According to PBEsol, GeLaN2O2Sc [P3m1, trigonal] has a calculated lowest direct bandgap of 1.565 eV.
At the HSE06 level, AsNO [I212121, orthorhombic] (constrained to the PNO lattice) shows a calculated lowest direct bandgap of 5.105 eV, a hole conductivity effective mass (directional harmonic mean) of 1.713 m0, an arithmetic mean of the Voigt and Reuss shear moduli of 27.76 GPa, a Young's modulus (Voigt–Reuss–Hill average) of 74.55 GPa, a ν (Hill average) of 0.343 and a speed of sound (longitudinal, polycrystalline) of 5.027 km/s.
At the HSE06 level, H5InRb2 [P4/mmm, tetragonal] (constrained to the K2InH5 lattice) shows a calculated lowest direct bandgap of 2.665 eV.
At the HSE06 level, PbAl2O4 [P21/m] shows a calculated lowest direct bandgap of 3.985 eV.
At the revPBE0 level, Hg2Pb3S4Te [Imm2, orthorhombic] shows a calculated lowest direct bandgap of 2.166 eV.
According to QSGW, SbSeBr (antimony selenobromide) [P63mc, hexagonal] (constrained to the SbSeCl lattice) has a calculated lowest direct bandgap of 1.623 eV.
At the RS-DDH level, C6H6AlIO2 [P-1, triclinic] shows a calculated lowest direct bandgap of 5.551 eV.
According to DSH, Cd3MgS6Zn2 [P3m1, trigonal] (constrained to the MgCd3Zn2Se6 lattice) has a calculated lowest direct bandgap of 2.638 eV.
At the HSE06 level, In2Ge2O7 (indium germanate) [P43212, tetragonal] shows a calculated lowest direct bandgap of 3.689 eV. Experiment gives In2Ge2O7 (C2/m) a band gap of 4.43 eV.
According to HSE12, CdCu2Se2SiTe2 [C2, monoclinic] (constrained to the Cu2CdSiS2Te2 lattice) has a calculated lowest direct bandgap of 1.930 eV and a median ħω of optical transitions of 5.456 eV.
At the B1WC level, As2AuCs5 [R-3m, rhombohedral] shows a calculated lowest direct bandgap of 1.917 eV.
According to WC, PbTi2SnO6 [Fm-3m] (at 8 GPa) has a calculated lowest direct bandgap of 1.196 eV.